Computed values

Hf2ZrTaS8 (P2/m), neutral Zr-on-Hf antisite (site 1 of 2), 24-atom cell, from the pure elements by rev-vdW-DF2 (remark: doubtful: it includes the strain energy of another functional's geometry) -> formation energy E<sub>f</sub> 0.22 eV
Nb1 P3 Ta2, film with its surfaces parallel to the (10-10) planes, thickness ≈ 10 Å, indexed as {11-20} in the underlying hexagonal cell, Mo substituted for the outermost Ta by HSE06 -> N(E) within ~0.2 eV of E<sub>F</sub> 0.476 states/eV per atom
Ti2NbRu6Al3 (C2/m), neutral Al vacancy (site 2 of 2), 24-atom cell, from the pure elements by r2SCAN+rVV10 (remark: doubtful: it includes the strain energy of another functional's geometry) -> formation energy E<sub>f</sub> 5.38 eV
PtAgBi6 (R-3) by PBEsol (remark: doubtful) -> N(E) within ~0.4 eV of E<sub>F</sub> 0.466 states/eV per atom
S2 Se1 Sr6 Te3 (No. 5) by rSCAN (remark: doubtful: it includes the strain energy of another functional's geometry) -> E<sub>mix</sub> (ref. Sr<sub>6</sub>S<sub>5</sub>Se and Sr<sub>6</sub>Te<sub>5</sub>Se, both C2/m) 39.21 meV atom⁻¹
Ba1 O6 Rh1 Te1(11-20) surface (No. 149), 5.2-Å-thick slab by PBEsol -> net spin moment 0.11 μB/atom
As1 Bi2 S1 (No. 166) by PET-OMat-S (machine-learned potential) -> B<sub>0</sub> 58 GPa
PuRuB4 (Cmmm), Sc substituting for Pu, 1 in 4 by HSE06 (remark: not the ground state) -> N(E) within ~0.4 eV of E<sub>F</sub> 0.122 states/eV per atom, spin polarization near E<sub>F</sub> 10.98 %, net magnetic moment of the simulation cell (spin only) 15 Bohr magnetons, maximum spin magnetic moment on a single atom 4.368 Bohr magnetons
Bi1 I6 Na1 Tl2 (No. 146) by GW (G₀W₀@r2SCAN) -> calculated maximum bandgap in the neighbourhood of the Fermi energy 3.699 eV, calculated occupied-unoccupied gap 3.699 eV
CdO (P63/mmc), (10-10) surface, 10.0 Å film by r2SCAN+D4+SOC -> E<sub>vac</sub> − E<sub>CBM</sub> 4.67 eV
Ca1 Ge2 Pd1 Pt1 (No. 119), neutral Pt monovacancy, 25-atom supercell, referenced to the pure elements by r²SCAN -> formation energy E<sub>f</sub> 1.52 eV
P3 Ti4 (No. 220), neutral P monovacancy, simulation box of 28 atoms by LDA -> N(E) within ~0.4 eV of E<sub>F</sub> 0.663 states/eV per atom